ordered ZnSe$_{0.25}$S$_{0.75}$ (space group P-43m), hydrogen at the sulfur position, ordered alloy; DD-RSH-CAM (remark: this method missed its lab check); transition level ε(+1/-1) measured from the VBM: 2.62 eV; transition level ε(+1/-1) measured down from the CBM: 1.09 eV
an extra Co atom in amorphous GeSe, mean over cells' lowest sites; DD-PBE0 on r2SCAN geometries (remark: not checked against measurements; a learned potential made the glass); transition level ε(+3/+2) measured from the VBM: 0.29 eV
luzonite Ga3AlAs4 (space group P-43m), Li on Al's site, an ordered alloy; DD-RSH-CAM (remark: not converged with the cell's size); transition level ε(-1/-2) measured from the VBM: 0.31 eV; transition level ε(-1/-2) measured down from the CBM: 1.58 eV
single In adatom on a freestanding 1T-PtS$_{2}$ monolayer; r2SCAN+rVV10 (remark: depends on the cell's size; such values missed their lab check); transition level ε(0/-1) measured from the VBM: 2.33 eV; transition level ε(0/-1) measured down from the CBM: -0.26 eV; (0/-1) charge transition level relative to the vacuum level: -4.35 eV
monoclinic HfO2 (space group P21/c), Lu on Hf's site next to S on O's site, in its lowest form at each charge; HSE (remark: not checked against measurements); transition level ε(+1/-1) measured from the VBM: 2.35 eV; rate of change with pressure of E$_{T}$ − E$_{V}$ for the (+1/-1) level: -18 meV/GPa; rate of change with pressure of E$_{C}$ − E$_{T}$ for the (+1/-1) level: 19 meV/GPa
zinc-blende GaP, zinc at the gallium position paired with a phosphorus vacancy defect, lowest-energy configuration for each charge state; HSE (remark: not checked against measurements); transition level ε(+2/0) measured from the VBM: 0.50 eV; rate of change with pressure of E$_{T}$ − E$_{V}$ for the (+2/0) level: -82 meV/GPa; rate of change with pressure of E$_{C}$ − E$_{T}$ for the (+2/0) level: 62 meV/GPa
an adatom of Zr on free-standing monolayer ZrNCl (β); r2SCAN+rVV10 (remark: a shallow level, mostly set by the cell's size; depends on the cell's size; the same atoms are lower as another defect; such values missed their lab check); transition level ε(+1/0) measured from the VBM: 1.81 eV; transition level ε(+1/0) measured down from the CBM: 0.38 eV; (+1/0) charge transition level relative to the vacuum level: -5.14 eV
interstitial Cr in amorphous Si$_{3}$N$_{4}$, averaged over the lowest-energy site in each cell; r2SCAN+rVV10 on r2SCAN geometries (remark: not checked against measurements; a learned potential made the glass; the guest binds to a flaw of the glass in some cells); transition level ε(+3/+2) measured from the VBM: 0.39 eV; transition level ε(+2/0) measured from the VBM: 1.39 eV
rhombohedral BaTiO$_{3}$, ruthenium interstitial; r2SCAN with HSE06 band edges (remark: a lower state may be missing; less sure for a partly filled d or f shell; an unsure finite-size correction; the carriers may be the host's own; a charge may not be stable; the host's gap is unsure); transition level ε(+5/+4) measured from the VBM: 0.33 eV; transition level ε(+5/+4) measured down from the CBM: 3.63 eV
B3 AlSb, niobium at the aluminum position; r2SCAN+rVV10 with HSE06 band edges (remark: spin-orbit coupling matters here, and is left out; less sure for a partly filled d or f shell); transition level ε(+1/0) measured from the VBM: 0.24 eV; transition level ε(+1/0) measured down from the CBM: 1.52 eV; transition level ε(0/-1) measured from the VBM: 1.42 eV; transition level ε(0/-1) measured down from the CBM: 0.33 eV
MgZnO2 (space group Pmc21), Bi on Zn's site, an ordered alloy; HSE06 + a hydrogenic model with r2SCAN's band mass (remark: spin-orbit coupling matters here, and is left out; the host's gap may be too narrow); transition level ε(+1/0) measured from the VBM: 3.78 eV; transition level ε(+1/0) measured down from the CBM: 0.08 eV
densified a-SiO$_{2}$ with one extra Co atom, averaged over the lowest-energy site in each cell; HSE06 on r2SCAN geometries (remark: not checked against measurements; the glass is a bond-switching model); transition level ε(+2/+1) measured from the VBM: 3.20 eV; transition level ε(+1/0) measured from the VBM: 4.75 eV; transition level ε(0/-1) measured from the VBM: 5.94 eV
Si-I, substitutional tin impurity paired with a substitutional zinc impurity, lowest-energy configuration for each charge state; HSE (remark: the spin is unsure); transition level ε(0/-1) measured from the VBM: 0.47 eV; rate of change with pressure of E$_{T}$ − E$_{V}$ for the (0/-1) level: 2 meV/GPa; rate of change with pressure of E$_{C}$ − E$_{T}$ for the (0/-1) level: -19 meV/GPa
cubic Sc$_{2}$O$_{3}$, iridium at the scandium position, at the 8a Wyckoff position with 6 O nearest neighbours, average distance 2.12 Å; HSE (remark: spin-orbit coupling matters here, and is left out; less sure for a partly filled d or f shell; the host's gap may be too narrow); transition level ε(0/-1) measured from the VBM: 4.86 eV; transition level ε(0/-1) measured down from the CBM: 0.85 eV; transition level ε(-1/-3) measured from the VBM: 4.89 eV; transition level ε(-1/-3) measured down from the CBM: 0.83 eV; transition level ε(-3/-4) measured from the VBM: 4.96 eV; transition level ε(-3/-4) measured down from the CBM: 0.75 eV
a-SiO$_{2}$ (1 OH : 6 Si) with a single Ir interstitial, averaged over the lowest-energy site in each cell; r2SCAN+rVV10 on r2SCAN geometries (remark: not checked against measurements; the glass is a bond-switching model; inside a band); transition level ε(+3/+2) measured from the VBM: -0.42 eV
Ru_N in free-standing monolayer h-BN; r2SCAN+rVV10+SOC (remark: such values missed their lab check); transition level ε(+1/0) measured from the VBM: 0.30 eV; (+1/0) charge transition level relative to the vacuum level: -5.74 eV; transition level ε(0/-1) measured from the VBM: 3.21 eV; (0/-1) charge transition level relative to the vacuum level: -2.83 eV